Computed values

Calculations on an m-HfO2 (-111) slab in vacuum (P21/c, 6 cation layers) (bare, doped with 2 N for O and 1 O vacancy per 44 Å² cell, dopants in the middle layers) with r2SCAN+rVV10 (remark: not checked against measurements) yield a mean Δ bond vector, doped vs undoped, cation layer 1 from the surface, symmetrized over both faces of 0.04 Å, a mean Δ bond vector, doped vs undoped, cation layer 2 from the surface, symmetrized over both faces of 0.07 Å and a mean Δ bond vector, doped vs undoped, cation layer 3 from the surface, symmetrized over both faces of 0.23 Å.